Calculated properties

We ran DFT-HSE06 on Cu2SiS3 [Imm2] and found that its volume is 17.8 Å³ per atom.